crystal	symmetry	case	method	remark	initial slope dρ_H/dB of the ordinary Hall resistivity for B ∥ a at 295 K (negative if electron-like) [×10⁻¹⁰ m³/C]	ordinary Hall coefficient R0 in the low-field limit (T = 295 K, H ∥ c, negative for electrons) [×10⁻¹⁰ m³/C]	ordinary RH at 295 K (low-field limit, directional average, negative if electron-like) [×10⁻¹⁰ m³/C]
MgRuSn4	I4/mcm	r2SCAN structure	LAK + Boltzmann transport with a constant relaxation time	the same calculation in r2SCAN missed its lab check on Hall coefficients for a constant mean free path; the mean Hall coefficient's sign depends on the scattering that is assumed; so anisotropic that a polycrystal's value can lie far from the mean	18.7	23.5	20.3